crystal; case; functional; remark; result
bare (111)-oriented gold surface; ordered monolayer of the carboxylic acid C7H6O2 (R-COOH → RCOO* + ½ H2, R = phenyl), 3.92 × 10¹⁴ molecules/cm², 2 per cell; r²SCAN+rVV10 on rev-vdW-DF2 geometries; "this kind of calculation missed its lab check; such changes were mostly too negative; without the herringbone reconstruction"; work function shift relative to the uncoated surface -0.91 eV
clean monoclinic ZrO2(-111); ordered monolayer of the carboxylic acid C13H23F3O2 (R-COOH → RCOO* + H*, R = 12,12,12-trifluorododecyl, H* on a surface anion), 4.51 × 10¹⁴ molecules/cm², 2 per cell; optB88-vdW on rev-vdW-DF2 geometries; "this kind of calculation missed its lab check; such changes were mostly too negative"; ΔΦ (vacuum level shift, no band bending) 1.46 eV
bare WC(0001), ending in W; ordered monolayer of the thiol C8H18S (R-SH → RS* + ½ H2, R = octyl), 5.47 × 10¹⁴ molecules/cm², 2 per cell; rev-vdW-DF2; "this kind of calculation missed its lab check; such changes were mostly too negative"; work function shift relative to the uncoated surface -2.39 eV
bare (111)-oriented iridium surface; ordered monolayer of the sulfonic acid C4H10O3S (R-SO3H → RSO3* + ½ H2, R = butyl), 5.24 × 10¹⁴ molecules/cm², 1 per cell; optB88-vdW on rev-vdW-DF2 geometries; "this kind of calculation missed its lab check; such changes were mostly too negative; noisy by about 0.05 eV"; work function shift relative to the uncoated surface -3.58 eV
uncoated beta-Ga2O3(010); ordered monolayer of the thiol C10H5F17S (R-SH → RS* + H*, R = 1H,1H,2H,2H-perfluorodecyl, H* on a surface anion), 2.91 × 10¹⁴ molecules/cm², 2 per cell; optB88-vdW on rev-vdW-DF2 geometries; "this kind of calculation missed its lab check; such changes were mostly too negative"; ΔΦ (vacuum level shift, no band bending) -0.02 eV
bare (110)-oriented copper surface; ordered monolayer of the amine C4H11N (R-NH2 → RNH2*, R = butyl), 4.46 × 10¹⁴ molecules/cm², 2 per cell; rev-vdW-DF2; "this kind of calculation missed its lab check; such changes were mostly too negative; a thicker slab binds a little more weakly"; work function shift relative to the uncoated surface -2.48 eV
bare RuO2(110); ordered monolayer of the phosphonic acid C4H11O3P (R-PO(OH)2 → RPO3H* + H*, R = butyl, H* on a surface anion), 5.1 molecules per nm², 2 per cell; optB88-vdW on rev-vdW-DF2 geometries; "this kind of calculation missed its lab check; r2SCAN+rVV10's magnetism here may be an artefact; such changes were mostly too negative; noisy by about 0.05 eV; not every molecule is bonded to the surface; a proton has passed between the heads, so the equation gives their average form; without spin, though the layer may be magnetic"; work function shift relative to the uncoated surface -0.55 eV
OH-terminated α-quartz SiO2(0001) with 9.7 geminal OH groups per nm²; ordered monolayer of the aminosilane C11H19NSi (O-H* + R-SiMe2(NMe2) → O-SiMe2R* + HNMe2, R = benzyl), 1.95 × 10¹⁴ molecules/cm², 2 per cell; optB88-vdW on rev-vdW-DF2 geometries; "this kind of calculation missed its lab check; such changes were mostly too negative"; ΔΦ (vacuum level shift, no band bending) -0.67 eV
bare (111)-oriented platinum surface; ordered monolayer of the carboxylic acid C19H38O2 (R-COOH → RCOO* + ½ H2, R = octadecyl), 3.75 × 10¹⁴ molecules/cm², 1 per cell; rev-vdW-DF2; "this kind of calculation missed its lab check; such changes were mostly too negative"; work function shift relative to the uncoated surface -1.83 eV
pristine (10-10) face of GaN; ordered monolayer of the carboxylic acid C12H24O3 (R-COOH → RCOO* + H*, R = 11-hydroxyundecyl, H* on a surface anion), 4.06 × 10¹⁴ molecules/cm², 2 per cell; r²SCAN+rVV10 on rev-vdW-DF2 geometries; "this kind of calculation missed its lab check; such changes were mostly too negative"; ΔΦ (vacuum level shift, no band bending) -0.21 eV
bare (110)-oriented niobium surface; ordered monolayer of the amine C4H11N (R-NH2 → RNH2*, R = butyl), 5.21 × 10¹⁴ molecules/cm², 2 per cell; r²SCAN+rVV10 on rev-vdW-DF2 geometries; "this kind of calculation missed its lab check; such changes were mostly too negative"; work function shift relative to the uncoated surface -2.99 eV
pristine (10-10) face of AlN; ordered monolayer of the carboxylic acid C3H6O2 (R-COOH → RCOO* + H*, R = ethyl, H* on a surface anion), 3.24 × 10¹⁴ molecules/cm², 1 per cell; BEEF-vdW on rev-vdW-DF2 geometries; "this kind of calculation missed its lab check; such changes were mostly too negative"; ΔΦ (vacuum level shift, no band bending) -1.77 eV
bare (111)-oriented nickel surface; ordered monolayer of the phosphonic acid C6H7O3P (R-PO(OH)2 → RPO3H* + ½ H2, R = phenyl), 3.21 × 10¹⁴ molecules/cm², 1 per cell; BEEF-vdW on rev-vdW-DF2 geometries; "this kind of calculation missed its lab check; such changes were mostly too negative"; work function shift relative to the uncoated surface -1.46 eV
bare Al(111); ordered monolayer of the phosphonic acid C4H11O3P (R-PO(OH)2 → RPO3* + H2, R = butyl), 4.15 molecules per nm², 2 per cell; optB88-vdW on rev-vdW-DF2 geometries; "this kind of calculation missed its lab check; such changes were mostly too negative; noisy by about 0.05 eV; a thicker slab binds a little more weakly"; work function shift relative to the uncoated surface -1.08 eV
wurtzite ZnO, clean (10-10) surface; ordered monolayer of the amine C8H19N (R-NH2 → RNH2*, R = octyl), 4.47 × 10¹⁴ molecules/cm², 3 per cell; BEEF-vdW on rev-vdW-DF2 geometries; "this kind of calculation missed its lab check; such changes were mostly too negative"; ΔΦ (vacuum level shift, no band bending) -2.57 eV
pristine (110) face of NiAl; ordered monolayer of the sulfonic acid C12H26O3S (R-SO3H → RSO3* + ½ H2, R = dodecyl), 3.46 × 10¹⁴ molecules/cm², 2 per cell; optB88-vdW on rev-vdW-DF2 geometries; "this kind of calculation missed its lab check; such changes were mostly too negative; noisy by about 0.05 eV"; work function shift relative to the uncoated surface -0.65 eV
bare tetragonal SrTiO3(001), TiO2-ended; ordered monolayer of the amine C6H7N (R-NH2 → RNH2*, R = phenyl), 3.3 × 10¹⁴ molecules/cm², 1 per cell; rev-vdW-DF2; "this kind of calculation missed its lab check; such changes were mostly too negative"; ΔΦ (vacuum level shift, no band bending) -1.47 eV
(111)-oriented germanium passivated with one hydrogen atom on each topmost atom; ordered monolayer of the alkene C6H12 (Ge-H* + R-CH=CH2 → Ge-CH2CH2R*, R = butyl), 3.61 × 10¹⁴ molecules/cm², 1 per cell; BEEF-vdW on rev-vdW-DF2 geometries; "this kind of calculation missed its lab check; such changes were mostly too negative"; ΔΦ (vacuum level shift, no band bending) -0.71 eV
bare (0001)-oriented ruthenium surface; ordered monolayer of the phosphonic acid C7H9O3P (R-PO(OH)2 → RPO3H* + ½ H2, R = benzyl), 4.54 × 10¹⁴ molecules/cm², 2 per cell; rev-vdW-DF2; "this kind of calculation missed its lab check; such changes were mostly too negative"; work function shift relative to the uncoated surface -2.46 eV
hydroxylated rutile SnO2(110), with 4.7 terminal OH and 4.7 bridging OH per nm²; ordered monolayer of the silanetriol C6H8O3Si (O-H* + R-Si(OH)3 → O-Si(OH)2R* + H2O, R = phenyl), 4.66 × 10¹⁴ molecules/cm², 2 per cell; r²SCAN+rVV10 on rev-vdW-DF2 geometries; "this kind of calculation missed its lab check; sensitive to the slab's thickness; such changes were mostly too negative; the silanes aren't cross-linked; includes a rearrangement of the surface; may be far off, as the layer closes the slab's gap"; ΔΦ (vacuum level shift, no band bending) -0.19 eV
bare CoSi2(111), ending in a Si-Co-Si trilayer; ordered monolayer of the amine C12H27N (R-NH2 → RNH2*, R = dodecyl), 3.28 molecules per nm², 2 per cell; r²SCAN+rVV10 on rev-vdW-DF2 geometries; "this kind of calculation missed its lab check; such changes were mostly too negative"; work function shift relative to the uncoated surface -2.93 eV
clean monoclinic HfO2(001); ordered monolayer of the carboxylic acid C12H25NO2 (R-COOH → RCOO* + H*, R = 11-aminoundecyl, H* on a surface anion), 3.79 × 10¹⁴ molecules/cm², 1 per cell; optB88-vdW on rev-vdW-DF2 geometries; "this kind of calculation missed its lab check; such changes were mostly too negative; the surface may rebuild to a lower form; includes a rearrangement of the surface"; ΔΦ (vacuum level shift, no band bending) -2.79 eV
rutile TiO2, clean (110) surface; ordered monolayer of the thiol C6H5F9S (R-SH → RS* + H*, R = 1H,1H,2H,2H-perfluorohexyl, H* on a surface anion), 2.09 × 10¹⁴ molecules/cm², 2 per cell; rev-vdW-DF2; "this kind of calculation missed its lab check; sensitive to the slab's thickness; such changes were mostly too negative"; ΔΦ (vacuum level shift, no band bending) 0.11 eV
bare (110)-oriented tungsten surface; ordered monolayer of C6H6O (R-OH → RO* + ½ H2, R = phenyl), 4.72 × 10¹⁴ molecules/cm², 2 per cell; optB88-vdW on rev-vdW-DF2 geometries; "this kind of calculation missed its lab check; such changes were mostly too negative; noisy by about 0.05 eV; a ring has leant over, and binds through its carbons"; work function shift relative to the uncoated surface -1.17 eV
bare (111)-oriented palladium surface; ordered monolayer of the phosphonic acid C6H7O3P (R-PO(OH)2 → RPO3H* + ½ H2, R = phenyl), 4.36 × 10¹⁴ molecules/cm², 2 per cell; r²SCAN+rVV10 on rev-vdW-DF2 geometries; "this kind of calculation missed its lab check; r2SCAN+rVV10's magnetism here may be an artefact; such changes were mostly too negative; without spin, though the layer may be magnetic"; work function shift relative to the uncoated surface -1.70 eV
Si(111), with one OH on each top Si atom; ordered monolayer of the aminosilane C8H21NSi (O-H* + R-SiMe2(NMe2) → O-SiMe2R* + HNMe2, R = butyl), 3.13 × 10¹⁴ molecules/cm², 2 per cell; r²SCAN+rVV10 on rev-vdW-DF2 geometries; "this kind of calculation missed its lab check; such changes were mostly too negative"; ΔΦ (vacuum level shift, no band bending) -0.36 eV
bare Ag(111); ordered monolayer of the carboxylic acid C8H8O2 (R-COOH → RCOO* + ½ H2, R = benzyl), 3.47 molecules per nm², 1 per cell; BEEF-vdW on rev-vdW-DF2 geometries; "this kind of calculation missed its lab check; such changes were mostly too negative"; work function shift relative to the uncoated surface -0.06 eV
bare (111)-oriented rhodium surface; ordered monolayer of the amine C4H11N (R-NH2 → RNH2*, R = butyl), 4.02 × 10¹⁴ molecules/cm², 1 per cell; rev-vdW-DF2; "this kind of calculation missed its lab check; such changes were mostly too negative"; work function shift relative to the uncoated surface -2.86 eV
bare (110)-oriented tantalum surface; ordered monolayer of the carboxylic acid C13H26O2 (R-COOH → RCOO* + ½ H2, R = dodecyl), 5.21 × 10¹⁴ molecules/cm², 2 per cell; rev-vdW-DF2; "this kind of calculation missed its lab check; such changes were mostly too negative; a carboxylate has bent over, and binds through its carbon too"; work function shift relative to the uncoated surface -1.31 eV
clean alpha-Al2O3 (1-102); ordered monolayer of the carboxylic acid C11H5F17O2 (R-COOH → RCOO* + H*, R = 1H,1H,2H,2H-perfluorodecyl, H* on a surface anion), 2.05 × 10¹⁴ molecules/cm², 1 per cell; BEEF-vdW on rev-vdW-DF2 geometries; "this kind of calculation missed its lab check; such changes were mostly too negative"; ΔΦ (vacuum level shift, no band bending) -1.06 eV
bare (0001)-oriented rhenium surface; ordered monolayer of the amine C4H11N (R-NH2 → RNH2*, R = butyl), 5.08 × 10¹⁴ molecules/cm², 1 per cell; rev-vdW-DF2; "this kind of calculation missed its lab check; such changes were mostly too negative"; work function shift relative to the uncoated surface -3.05 eV
pristine (100) face of TiC; ordered monolayer of the thiol C18H38S (R-SH → RS* + ½ H2, R = octadecyl), 5.36 × 10¹⁴ molecules/cm², 1 per cell; rev-vdW-DF2; "this kind of calculation missed its lab check; such changes were mostly too negative"; work function shift relative to the uncoated surface -2.12 eV